A complex of the C interstitial and the C interstitial in Si (charge -1, spin 1/2, about Cs symmetry, nucleus: C with 3 Si at 1.79 to 1.86 Å, part of the defect and with the most spin) was studied in r2SCAN on HSE06 geometries, where its ∫(ρ↑ − ρ↓) dV over the atom's Voronoi cell equals 0.575 electrons.